At the r²SCAN on HSE06 geometries level, Mo on In's site next to Si on In's site in bixbyite In2O3 (Ia-3) (charge +2, spin 1, on the In site with 6 O at a mean 2.19 Å and the In site with 6 O at a mean 2.19 Å, about C1 symmetry, nucleus: In with 6 O at 2.16 to 2.33 Å, 3.41 Å from the atom with the most spin) shows a C$_Q$(¹¹⁵In) of 169 MHz and a Voronoi atomic spin population ρ of 0.010 electrons.